Computed values

wurtzite tin monocarbide (space group P63mc, No. 186) / optB88-vdW / calculated minimum direct energy gap: 1.238 eV
Al3La3N2O6 (space group Cm, No. 8) / mBJ / calculated minimum direct energy gap: 3.537 eV
Au3CsSe2 (space group P-3m1, No. 164), -0.75% isotropic strain within the (10-10) plane / HSE06@PBE / calculated minimum direct energy gap: 2.423 eV
HfO8TiZr2 (space group I-4, No. 82), under uniaxial strain of +2% in the [001] direction / revTPSS / calculated minimum direct energy gap: 3.658 eV